DFT results

| formula | space group | functional | calculated density [g/cm^3] | average nearest-neighbour interatomic distance [Å] | a [Å] | cell parameter along the b axis [Å] | c lattice constant [Å] | angle between the a and c axes of the conventional cell [°] |
|---|---|---|---|---|---|---|---|---|
| Si4H8N2S2 | C2/c | r2SCAN+rVV10 | 1.601 | 1.563 | 14.87 | 4.765 | 12.72 | 102.0 |